Simulation summary

With HSE06, we obtain for the (100) facet of GdCuO3 [Pnma, orthorhombic] (9.4-Å-thick slab) a maximum site-projected spin moment of 6.942 μ_B.
With BLYP, we obtain for OsTlCl6 [R-3m, rhombohedral] a maximum site-projected spin moment of 1.694 μ_B.
With PBEsol, we obtain for the (100) facet of trirutile Ta2VO6 (4.8-Å-thick slab) (remark: not the ground state) a maximum site-projected spin moment of 1.957 μ_B.
With HLE17, we obtain for the neutral potassium vacancy (V_K) (site 3 of 3) in RbK3Ag2Sb2 [Pm, monoclinic] (simulation box of 32 atoms) a maximum site-projected spin moment of 0.180 μ_B.
With HSE06, we obtain for a thin film exposing the (110) face of Cs2CrF6 (slab thickness of about 13 Å) a maximum site-projected spin moment of 1.746 μ_B.
Calculations on the neutral nitrogen vacancy (V_N) (site 3 of 3) in Ti3CrN4 [Pmmm, orthorhombic] (simulation box of 32 atoms) with HSE06 yield a maximum site-projected spin moment of 2.555 μ_B.
With r2SCAN, we obtain for Ba2OsInO6 [Fm-3m] (remark: not the ground state) a maximum site-projected spin moment of 1.601 μ_B.
Calculations on a neutral iron-on-nickel antisite (Fe_Ni) (site 3 of 3) in FePd2Ni5 [Pbam, orthorhombic] (simulation box of 32 atoms) with HISS yield a maximum site-projected spin moment of 3.488 μ_B.
With HSE06, we obtain for molybdenum at the aluminum position (Mo_Al) in scandium aluminate perovskite (substitution level 1/8) (remark: doubtful: two programs disagree under PBEsol) a maximum site-projected spin moment of 1.777 μ_B.
With r2SCAN, we obtain for tantalum at the lanthanum position (Ta_La) in rhombohedral lanthanum gallate [R-3c, rhombohedral] (substitution level 1/8) (remark: doubtful: the result may have an error that comes from the set-up or the analysis) a maximum site-projected spin moment of 0.978 μ_B.
Calculations on Cs2MnSnTe4 [P-1, triclinic] with PBEsol yield a maximum site-projected spin moment of 4.236 μ_B.
Calculations on Fe substituting for Cr in CrAu5 [Cmmm] (1 in 4) with r2SCAN yield a maximum site-projected spin moment of 3.942 μ_B.
With HSE06, we obtain for the (11-20) facet of La2ZnVO6 [R-3, rhombohedral] (5.6-Å-thick slab) (remark: doubtful: the result may have an error that comes from the set-up or the analysis) a maximum site-projected spin moment of 0.774 μ_B.
With HSE06, we obtain for phosphorus at the sulfur position (P_S) (site 2 of 3) in K3HWOS4 [Pmn2_1, orthorhombic] (substitution level 1/16) (remark: doubtful: two programs disagree under PBEsol) a maximum site-projected spin moment of 0.114 μ_B.
Calculations on a thin film exposing the (111) face of Cs2MnBr6 (film thickness ~12 Å, plane indexed on the ordered lattice, Tl replacing the outermost Cs atoms) with LDA yield a maximum site-projected spin moment of 2.814 μ_B.
With r2SCAN, we obtain for Sr2UNiO6 [Fm-3m, cubic] a maximum site-projected spin moment of 1.591 μ_B, a νH of 0.321, a polycrystalline longitudinal sound velocity of 5.481 km/s, a vt (polycrystal) of 2.812 km/s and a Debye temperature ΘD from the average sound velocity of 392.6 K.
With r²SCAN+rVV10, we obtain for ε-HFeO2 a maximum site-projected spin moment of 4.193 μ_B. Measurements on HFeO2 (α (goethite), Pnma) find an ordered moment of 4 μB (for Fe).
With PBEsol, we obtain for a (001) film of Fe2Pt (about 11 Å thick, with Cu for the outermost Fe) a maximum site-projected spin moment of 2.855 μ_B.
With r2SCAN, we obtain for BaSrUCoO6 [F-43m] a maximum site-projected spin moment of 2.556 μ_B.
Calculations on the (100) surface of NiSb2O6 [P42/mnm] (9.3 Å film) with r2SCAN yield a maximum site-projected spin moment of 1.692 μ_B.
Calculations on the (11-20) surface of Cs2NaMnH6 [P-3m1] (6.2 Å film) with r²SCAN+rVV10 yield a maximum site-projected spin moment of 1.707 μ_B.
With HSEsol, we obtain for MnSnSe4 [C2/m, monoclinic] a maximum site-projected spin moment of 3.791 μ_B.
With HSE06, we obtain for CuAgBiO4 [P-1, triclinic] a maximum site-projected spin moment of 0.682 μ_B.
Calculations on the (11-20) facet of CaRuO3 (calcium ruthenium trioxide) [R-3c, rhombohedral] (8.2-Å-thick slab) with HSE06 yield a maximum site-projected spin moment of 1.230 μ_B.